Experimentally, CO2 (cubic) has a refractive index of 1.4 (at 589 nm, solid CO2).
Task: estimate the r2SCAN+rVV10 result for carbon dioxide (Cmce, No. 64).
Answer: onset of the high-absorption region (α ≥ 10/μm) 8.325 eV, reflectance at 589 nm 4.959 %, index of refraction at 589 nm 1.573, extinction coefficient at 589 nm 0.000, index of refraction at 193 nm 1.806 and extinction coefficient at 193 nm 0.000

Task: estimate the HSE06 result for HfPtS3Te (P3m1) (+4.5% uniaxial strain along [0001]).
Answer: onset of the high-absorption region (α ≥ 10/μm) 1.766 eV, reflectance at 589 nm 39.99 %, index of refraction at 589 nm 3.623, extinction coefficient at 589 nm 1.667, index of refraction at 193 nm 2.472 and extinction coefficient at 193 nm 1.935

Q: What does r2SCAN+rVV10 give for HfSn3S6Se2 (P3m1)?
A: The onset of the high-absorption region (α ≥ 10/μm) is 2.446 eV, the reflectance at 589 nm is 29.06 %, the index of refraction at 589 nm is 3.330, the extinction coefficient at 589 nm is 0.165, the index of refraction at 193 nm is 2.237 and the extinction coefficient at 193 nm is 2.471.

Q: What does r2SCAN give for Zn$_{3}$Pb$_{5}$Se$_{4}$Te$_{4}$ (Cm, No. 8)?
A: The onset of the high-absorption region (α ≥ 10/μm) is 1.978 eV, the reflectance at 589 nm is 36.31 %, the index of refraction at 589 nm is 3.910, the extinction coefficient at 589 nm is 0.668, the index of refraction at 193 nm is 1.318 and the extinction coefficient at 193 nm is 1.699.

Q: What does HSE06 give for CsClF$_{6}$ (R$\bar{3}$m, No. 166)?
A: The onset of the high-absorption region (α ≥ 10/μm) is 4.604 eV, the reflectance at 589 nm is 6.420 %, the index of refraction at 589 nm is 1.679 and the extinction coefficient at 589 nm is 0.000.

Q: What does HSE06+D3 give for lutetium chloride (Pmmn, No. 59)?
A: The onset of the high-absorption region (α ≥ 10/μm) is 5.745 eV, the reflectance at 589 nm is 7.728 %, the index of refraction at 589 nm is 1.770, the extinction coefficient at 589 nm is 0.000, the index of refraction at 193 nm is 2.043 and the extinction coefficient at 193 nm is 0.144.

Q: What does HSE06 give for In3GaAs3P (Cm)?
A: The onset of the high-absorption region (α ≥ 10/μm) is 2.233 eV, the reflectance at 589 nm is 33.62 %, the index of refraction at 589 nm is 3.716, the extinction coefficient at 589 nm is 0.390, the index of refraction at 193 nm is 1.684 and the extinction coefficient at 193 nm is 2.738.

Task: estimate the r2SCAN result for ScGa$_{2}$InN$_{4}$ (Pmm2, No. 25).
Answer: onset of the high-absorption region (α ≥ 10/μm) 3.201 eV, reflectance at 589 nm 21.38 %, index of refraction at 589 nm 2.716, extinction coefficient at 589 nm 0.102, index of refraction at 193 nm 2.140 and extinction coefficient at 193 nm 1.774

Task: estimate the r2SCANh result for CaHfN2 (P4/nmm).
Answer: onset of the high-absorption region (α ≥ 10/μm) 3.946 eV, reflectance at 589 nm 18.23 %, index of refraction at 589 nm 2.490, extinction coefficient at 589 nm 0.000, index of refraction at 193 nm 2.301 and extinction coefficient at 193 nm 1.238

Q: What does HSE06 give for Na$_{4}$AlGaF$_{10}$ (C2/m, No. 12) (shear strain of +5.4% between the [100] and [010] directions)?
A: The onset of the high-absorption region (α ≥ 10/μm) is 9.255 eV, the reflectance at 589 nm is 1.813 %, the index of refraction at 589 nm is 1.311, the extinction coefficient at 589 nm is 0.000, the index of refraction at 193 nm is 1.364 and the extinction coefficient at 193 nm is 0.000.

Q: What does HSEsol give for LaTaN$_{2}$O (Fmmm, No. 69) (initial structure: Fmmm)?
A: The onset of the high-absorption region (α ≥ 10/μm) is 2.190 eV, the reflectance at 589 nm is 29.59 %, the index of refraction at 589 nm is 3.326, the extinction coefficient at 589 nm is 0.425, the index of refraction at 193 nm is 2.053 and the extinction coefficient at 193 nm is 1.373.

Task: estimate the r2SCAN result for In$_{2}$Al$_{5}$Sb$_{6}$As (R3m, No. 160).
Answer: onset of the high-absorption region (α ≥ 10/μm) 2.115 eV, reflectance at 589 nm 38.46 %, index of refraction at 589 nm 4.215, extinction coefficient at 589 nm 0.452, index of refraction at 193 nm 0.887 and extinction coefficient at 193 nm 2.277

Q: What does PBEsol give for HfTi2SiO8 (Pmmn) (on the lattice of HfSn2SiO8)?
A: The onset of the high-absorption region (α ≥ 10/μm) is 2.568 eV, the reflectance at 589 nm is 23.32 %, the index of refraction at 589 nm is 2.867, the extinction coefficient at 589 nm is 0.052, the index of refraction at 193 nm is 2.065 and the extinction coefficient at 193 nm is 1.318.

Task: estimate the HSE06 result for Pd$_{3}$ZnO$_{6}$ (Cmmm, No. 65).
Answer: onset of the high-absorption region (α ≥ 10/μm) 2.698 eV, reflectance at 589 nm 28.92 %, index of refraction at 589 nm 3.299, extinction coefficient at 589 nm 0.290, index of refraction at 193 nm 1.802 and extinction coefficient at 193 nm 1.315

Task: estimate the PBE0-1/3 result for In$_{3}$Al$_{5}$PAs$_{7}$ (Pm, No. 6).
Answer: onset of the high-absorption region (α ≥ 10/μm) 3.926 eV, reflectance at 589 nm 22.95 %, index of refraction at 589 nm 2.839, extinction coefficient at 589 nm 0.000, index of refraction at 193 nm 2.787 and extinction coefficient at 193 nm 3.316

Q: What does PBEsol give for Zr$_{2}$N$_{2}$Te (Immm, No. 71) (ε$_{biax}$ = +2% in the (001) plane)?
A: The onset of the high-absorption region (α ≥ 10/μm) is 2.219 eV, the reflectance at 589 nm is 37.68 %, the index of refraction at 589 nm is 4.141, the extinction coefficient at 589 nm is 0.388, the index of refraction at 193 nm is 2.070 and the extinction coefficient at 193 nm is 1.817.

Q: What does HSE06 give for AgNCO (Pm, No. 6)?
A: The onset of the high-absorption region (α ≥ 10/μm) is 3.663 eV, the reflectance at 589 nm is 15.34 %, the index of refraction at 589 nm is 2.287, the extinction coefficient at 589 nm is 0.000, the index of refraction at 193 nm is 2.254 and the extinction coefficient at 193 nm is 1.349.

Task: estimate the HSE06 result for ScB$_{3}$N$_{4}$ (Amm2, No. 38) (atomic ordering with Ima2 symmetry).
Answer: onset of the high-absorption region (α ≥ 10/μm) 4.032 eV, reflectance at 589 nm 18.74 %, index of refraction at 589 nm 2.445, extinction coefficient at 589 nm 0.408 and index of refraction at 193 nm 2.475

Q: What does r2SCAN give for CsInBiH (P3m1) (+2% biaxial strain in the (0001) plane)?
A: The onset of the high-absorption region (α ≥ 10/μm) is 1.471 eV, the reflectance at 589 nm is 32.01 %, the index of refraction at 589 nm is 3.356, the extinction coefficient at 589 nm is 0.877, the index of refraction at 193 nm is 0.817 and the extinction coefficient at 193 nm is 1.670.

Q: What does N12-SX give for CN$_{2}$OTe$_{2}$ (P2$_{1}$2$_{1}$2$_{1}$, No. 19)?
A: The onset of the high-absorption region (α ≥ 10/μm) is 1.236 eV, the reflectance at 589 nm is 37.57 %, the index of refraction at 589 nm is 3.016, the extinction coefficient at 589 nm is 1.788, the index of refraction at 193 nm is 2.095 and the extinction coefficient at 193 nm is 1.045.

Task: estimate the rev-vdW-DF2 result for bismuth selenobromide (P2$_{1}$/m, No. 11) (using the BiSeI cell parameters).
Answer: onset of the high-absorption region (α ≥ 10/μm) 2.297 eV, reflectance at 589 nm 33.79 %, index of refraction at 589 nm 3.766, extinction coefficient at 589 nm 0.193, index of refraction at 193 nm 0.535 and extinction coefficient at 193 nm 0.781

Q: What does PBEsol give for double perovskite strontium aluminum tantalate (Fm$\bar{3}$m, No. 225) (uniaxially strained by -2% along [110])?
A: The onset of the high-absorption region (α ≥ 10/μm) is 4.437 eV, the reflectance at 589 nm is 13.78 %, the index of refraction at 589 nm is 2.180, the extinction coefficient at 589 nm is 0.000, the index of refraction at 193 nm is 1.986 and the extinction coefficient at 193 nm is 0.563.

Q: What does DD-r2SCANH give for AgH$_{2}$OCl (Pmma, No. 51) (ε$_{biax}$ = -2% in the (001) plane)?
A: The onset of the high-absorption region (α ≥ 10/μm) is 6.452 eV, the reflectance at 589 nm is 6.828 %, the index of refraction at 589 nm is 1.708, the extinction coefficient at 589 nm is 0.000, the index of refraction at 193 nm is 2.116 and the extinction coefficient at 193 nm is 0.143.

Q: What does PBEsol give for monoclinic Ga2SeSTe (No. 9) ([010], [001] shear strain component = +3%)?
A: The onset of the high-absorption region (α ≥ 10/μm) is 2.331 eV, the reflectance at 589 nm is 30.81 %, the index of refraction at 589 nm is 3.478, the extinction coefficient at 589 nm is 0.232, the index of refraction at 193 nm is 1.813 and the extinction coefficient at 193 nm is 2.070.

Q: What does evGW0@PBEsol give for Pb$_{3}$MgS$_{4}$ (Cmmm, No. 65)?
A: The onset of the high-absorption region (α ≥ 10/μm) is 2.317 eV, the reflectance at 589 nm is 35.45 %, the index of refraction at 589 nm is 3.923, the extinction coefficient at 589 nm is 0.274, the index of refraction at 193 nm is 1.006 and the extinction coefficient at 193 nm is 1.841.

Q: What does rev-vdW-DF2 give for LuInS$_{3}$ (Cmc2$_{1}$, No. 36)?
A: The onset of the high-absorption region (α ≥ 10/μm) is 2.823 eV, the reflectance at 589 nm is 24.94 %, the index of refraction at 589 nm is 2.993, the extinction coefficient at 589 nm is 0.082, the index of refraction at 193 nm is 2.191 and the extinction coefficient at 193 nm is 1.765.

Q: What does HSE06 give for CoTiCl$_{6}$ (R$\bar{3}$, No. 148) (using the MnTiCl$_{6}$ cell parameters)?
A: The onset of the high-absorption region (α ≥ 10/μm) is 3.214 eV, the reflectance at 589 nm is 14.86 %, the index of refraction at 589 nm is 2.255, the extinction coefficient at 589 nm is 0.000, the index of refraction at 193 nm is 1.601 and the extinction coefficient at 193 nm is 0.546.

Q: What does DD-r2SCANH give for CdI$_{3}$ (C2, No. 5) (ε$_{biax}$ = +0.8% in the (100) plane)?
A: The onset of the high-absorption region (α ≥ 10/μm) is 3.787 eV, the reflectance at 589 nm is 13.10 %, the index of refraction at 589 nm is 2.134, the extinction coefficient at 589 nm is 0.000, the index of refraction at 193 nm is 1.800 and the extinction coefficient at 193 nm is 0.847.

Task: estimate the r2SCAN result for copper antimony disulfide (Pnma, No. 62) (external pressure of 3 GPa).
Answer: onset of the high-absorption region (α ≥ 10/μm) 1.777 eV, reflectance at 589 nm 46.15 %, index of refraction at 589 nm 4.754, extinction coefficient at 589 nm 1.485, index of refraction at 193 nm 1.772 and extinction coefficient at 193 nm 2.144

Q: What does HSE06+D3 give for VAsO5 (P4/nmm) (on the lattice of VPO5)?
A: The onset of the high-absorption region (α ≥ 10/μm) is 4.696 eV, the reflectance at 589 nm is 11.28 %, the index of refraction at 589 nm is 2.011, the extinction coefficient at 589 nm is 0.000, the index of refraction at 193 nm is 1.986 and the extinction coefficient at 193 nm is 0.334.

Q: What does r2SCAN+D3(BJ) give for Sc$_{3}$SbSe$_{2}$Te$_{4}$ (Pm, No. 6)?
A: The onset of the high-absorption region (α ≥ 10/μm) is 1.774 eV, the reflectance at 589 nm is 44.25 %, the index of refraction at 589 nm is 4.366, the index of refraction at 193 nm is 1.416 and the extinction coefficient at 193 nm is 1.436.

Q: What does HSE06 give for PbCu$_{3}$InS$_{4}$ (Ama2, No. 40)?
A: The onset of the high-absorption region (α ≥ 10/μm) is 2.499 eV, the reflectance at 589 nm is 30.30 %, the index of refraction at 589 nm is 3.446, the extinction coefficient at 589 nm is 0.110, the index of refraction at 193 nm is 2.449 and the extinction coefficient at 193 nm is 1.875.